Computed values

r2SCAN predicts that tetragonal InGa6As7 (No. 119) has a min. optical phonon freq. at Γ (imag. as negative) of 44.39 cm^-1, a lattice thermal conductivity at 300 K, averaged over x, y and z of 22.44 W m⁻¹ K⁻¹, an in-plane (⊥ c) lattice thermal conductivity at 300 K of 26.56 W m⁻¹ K⁻¹ and a κ_l,avg (300 K, no isotope scattering) of 22.77 W m⁻¹ K⁻¹. PBEsol gives infinite-layer CaCuO2 a density of states N(E) averaged over approximately E_F ± 0.2 eV of 0.175 states/eV per atom, a mean carrier speed at the Fermi energy of 6.709 10⁵ m/s, a Drude plasma energy ħω_p averaged over directions of 4.352 eV, a Drude ħω_p (ab-plane component) of 5.312 eV, a ħω_p,c of 0.616 eV and a mean ρ_0 × λ over crystal directions of 18.29 10⁻¹⁶ Ω m². r²SCAN+rVV10 predicts that monoclinic Si2SnGe (No. 9) has a volume per atom of 23.8 A^3/atom. PBEsol predicts that hexagonal Zr3IrZnNiAl3 (No. 174) has a formation enthalpy of -0.71 eV/atom.